Simulation summary

According to optB88-vdW//rev-vdW-DF2, CF2C(O)CC(CF3)O adsorbed on Cu(111) (remark: the same calculation in rev-vdW-DF2 missed its lab check) has an E_f (vs. H2O(g), CH4(g), HF(g), H2(g)) of 10.40 eV. At the DFT-PBEsol level, wz-GaN with a cation-site Gd concentration of 33.3% ((0001) film, equibiaxial strain -2%, one SQS realization, cell contents Ga32Gd16N48) (remark: not checked against measurements) shows a cell length a of 3.337 Å and a lattice constant c of 5.460 Å.